DFT results

Q: What does LDA (VWN) give for ZrS₂ (space group Fm-3m)?
A: The theoretical VBM–CBM gap is 0.00 eV.
Experiment gives ZrS2 (phase not stated) a band gap of 1.68 eV (single crystal, 298 K, indirect, E perpendicular to c, optical transmission).

Task: estimate the rev-vdW-DF2 result for ScGe₂SbTe₅ (space group P3m1) (-1% uniaxial strain along [11-20]).
Answer: theoretical VBM–CBM gap 0.38 eV